| Formula | Space group | System | Theory | Remark | Work function [eV] |
|---|---|---|---|---|---|
| BaRhPt2Ga4 | R-3m | (10-10) surface, 4.9 Å film | r²SCAN+SOC | - | 4.01 |
| (11-20) Ca2NiCu surface | R3m | 4.0 Å film | DFT (PBEsol) | - | 3.32 |
| PtPb2 | I4/mcm | (100) surface, 10.5 Å film | HSE06 hybrid DFT | doubtful | 3.77 |
| Be2Re | - | film with its surfaces parallel to the (10-10) planes, about 11 Å thick, with Zn for the outermost Be | MS-PBEl | - | 4.47 |
| Bi2S2Se | - | substitutional iodine impurity at the selenium site (ISe) in a sheet, 1 in 7 | r2SCAN meta-GGA | - | 4.75 |
| (110) LaPdSi surface | I4_1md | 12.0 Å film | DFT-LDA | - | 3.82 |
| YbIn3 | Pm-3m | (111) surface, 7.9 Å film | DFT (PBEsol) | - | 3.75 |
| (11-20) BaAuSn surface | P-6m2 | 7.3 Å film | SG4 | - | 3.24 |